DFT results

Measurements on PbTe (Fm-3m) find an ionisation energy of 5 eV (sum of gap and electron affinity). Calculations on the (001) rock-salt PbTe surface (space group Fm-3m) (16.1 Å film) with WC yield a valence band maximum below the vacuum level of 4.5 eV.
Calculations on the (110) surface of chalcopyrite CuGaSe2 (space group I-42d) (8.0 Å film) with rev-vdW-DF2 yield a valence band maximum below the vacuum level of 5.2 eV.
With LDA, we obtain for the (11-20) surface of Al5P3As2 (space group R3m) (4.0 Å film) a valence band maximum below the vacuum level of 5.9 eV.
With r²SCAN+D3(BJ), we obtain for a nanosheet of AsP (space group C2) (2 layers) a valence band maximum below the vacuum level of 4.6 eV.